Computed values

The etch step (*Si)3SiH + NH3(g) → (*Si)2SiH(NH2) + *SiH (NH3 breaking the Si-Si back bond) on H-terminated Si(111) with one H per top-layer Si atom (periodic surface cell, 1.15 nm² in area) was studied in HSE06-D3(BJ)//r²SCAN+rVV10 (remark: not checked against measurements), where its binding energy of the reactant on the surface before reaction (negative if bound) equals -0.13 eV, its reaction energy from the separated reactants to the product equals 0.68 eV and its energy change of reaction from isolated reactants to product, best site found equals 0.59 eV.
Within HSE06-D3(BJ)//r²SCAN+rVV10, the reaction P(SiH3)3(g) + Cl* → P(SiH3)2* + SiH3Cl(g) (exchange with a surface group; the two bonds swap partners) at a surface Ge atom next to Si on Si(001)-2x1:Cl (slab model with a 2.36 nm² lateral cell) (remark: not checked against measurements) is found to have a pre-reaction adsorption energy, negative when bound of -0.44 eV, an energy change on going from the separated reactants to the separated products of -0.43 eV and a reaction energy to the adsorbed product state, referenced to the separated reactants, before desorption of -0.23 eV.
Within HSE06-D3(BJ)//r²SCAN+rVV10 with a CCSD(T) cluster correction, the etch step (*O)SiF3 + H(g) → *OH + SiF3(g) (H• breaking the last Si-O back bond, from the O side; once the site has reacted with 2 HF) on F/α-cristobalite SiO$_2$(101) at a coverage of 4.9 nm⁻² (simulation box with 1.63 nm² in-plane area) (remark: not checked against measurements) is found to have an initial-state adsorption energy E$_{ad}$ (negative for binding) of -0.01 eV, a ΣE(isolated products) − ΣE(isolated reactants) of 1.12 eV and an E(adsorbed products) − E(separated reactants) of 0.66 eV.